When Ta2Zr3VN6 (P-6m2) is calculated with DFT (r2SCAN), the mass density is 9.719 g cm⁻³, the average nearest-neighbour interatomic distance is 2.208 Å, the unit-cell parameter a is 3.042 Å, the unit-cell edge length c is 16.42 Å and the average distance from the Zr site to its 6 nearest neighbors is 2.261 Å.
When ZrPtIn5 (P4/mmm) is calculated with PET-MAD-S 1.6 (machine-learned potential), the elastic constant C44 is 20.78 GPa, the Voigt-Reuss-Hill Poisson ratio ν_VRH is 0.368, the longitudinal sound velocity vl (polycrystalline) is 3.421 km/s, the aggregate shear-wave velocity VS is 1.561 km/s and the elastic Debye temperature θD is 186.2 K.
When HgCd2SSe2 (P3m1) is calculated with DFT (PBEsol), the elastic constant C44 is 13.49 GPa, the Voigt-Reuss-Hill Poisson ratio ν_VRH is 0.370, the longitudinal sound velocity vl (polycrystalline) is 3.458 km/s, the aggregate shear-wave velocity VS is 1.568 km/s and the elastic Debye temperature θD is 175.1 K.
We ran optB86b-vdW on RuAu3 (Cmmm) (same cell size and shape as RuRh3) and found that its DOS within ~0.2 eV of EF is 0.809 states/eV per atom and its average Fermi velocity is 3.852 10⁵ m/s.
When NbPd2 (I4/mmm) is calculated with DFT (r2SCAN), the DOS within ~0.2 eV of EF is 0.609 states/eV per atom, the average Fermi velocity is 3.728 10⁵ m/s, the direction-averaged ωp is 4.318 eV, the intraband plasma energy for polarisation parallel to the basal plane is 4.200 eV, the ħω_p,c is 4.546 eV and the directionally averaged resistivity–mean free path product is 12.98 10⁻¹⁶ Ω m².
We ran PET-MAD-S 1.6 (machine-learned potential) on SrMgC4 (Cmmm) and found that its lowest optical phonon frequency at Γ (imaginary shown as negative) is -153.9 cm⁻¹.
When Pb3Sc4O9 (R-3) is calculated with M06-SX, the calculated electronic band gap is 3.57 eV.
When AuCuGa4 (P4/mmm) is calculated with DFT (r2SCAN), the V/N is 17.3 Å³/atom.